First-principles data

AgGaBr2I2 (space group P1, triclinic), neutral Ag-on-I antisite (AgI) (site 2 of 2), 30 atoms per supercell, pure elements as reference by HSE06 → E_form 1.9 eV
HfPdSi (space group P31m, trigonal), neutral Pd-on-Si antisite (PdSi) (next to 3 Hf and 6 Pd), 27 atoms per supercell, pure elements as reference by LDA (remark: doubtful: it includes the strain energy of another functional's geometry) → E_form 0.9 eV
Li4OsH6 (space group R-3c), neutral Os vacancy, 44-atom cell, from the pure elements by LDA (remark: doubtful: it includes the strain energy of another functional's geometry) → E_form 5.9 eV
Ti3VC2P2 (space group P3m1, trigonal), neutral vanadium-on-Ti antisite (site 3 of 3), 32 atoms per supercell, pure elements as reference by r2SCAN+D3(BJ) → E_form 0.7 eV
MgGa2SnN4 (space group Pm, monoclinic), neutral Mg vacancy (VMg), 32 atoms per supercell, pure elements as reference by MACE-MPA-0 (machine-learned potential) → E_form 5.9 eV
LaRhPdSbAs (space group P4/nmm), neutral Rh vacancy, 30-atom cell, from the pure elements by r2SCAN+SOC (remark: doubtful: it includes the strain energy of another functional's geometry) → E_form 1.5 eV
Mg2Zn4S3Se3 (space group Cm), neutral S vacancy (site 1 of 3), 24-atom cell, from the pure elements by HSE06 (remark: doubtful: it includes the strain energy of another functional's geometry) → E_form 4.0 eV
MnPtPd2 (space group P4/mmm), neutral Pt vacancy, 32-atom cell, from the pure elements by r2SCAN (remark: doubtful: it includes the strain energy of another functional's geometry) → E_form 1.5 eV
PdAu2In (space group I-4m2, tetragonal), neutral In vacancy (VIn), 32 atoms per supercell, pure elements as reference by r2SCAN → E_form 1.4 eV
HfZr (space group P-6m2, hexagonal), neutral Zr vacancy (VZr), in-plane strain: +3% biaxial, plane: (0001), cell size: 36 atoms, μ_Hf at the Hf-rich limit by PBEsol → E_form 2.3 eV
V2W3CN4 (space group P3m1), neutral N vacancy (site 3 of 4), 40-atom cell, from the pure elements by HSE06 (remark: doubtful: it includes the strain energy of another functional's geometry) → E_form -0.5 eV
CuCd2GaS4 (space group Cm, monoclinic), neutral Cu vacancy (VCu), 32 atoms per supercell, pure elements as reference by r2SCAN+D4 → E_form 1.0 eV
Ca3AuIn3Ge2 (space group P31m), neutral In vacancy, 27-atom cell, from the pure elements by HSE06 (remark: doubtful: it includes the strain energy of another functional's geometry) → E_form 1.1 eV
HfGaS (space group P4/nmm, tetragonal), neutral S vacancy (VS), 48 atoms per supercell, pure elements as reference by N12 (remark: doubtful: it includes the strain energy of another functional's geometry) → E_form 3.8 eV
In3GaP4 (space group I-42m, tetragonal), neutral Cu at an interstitial site (Cu_{i}), 32 atoms per supercell, pure elements as reference by LDA (remark: doubtful: it includes the strain energy of another functional's geometry) → E_form 1.8 eV
Hf3TiS2Se6 (space group C2/m), neutral S vacancy, 36-atom cell, from the pure elements by rVV10 → E_form 3.3 eV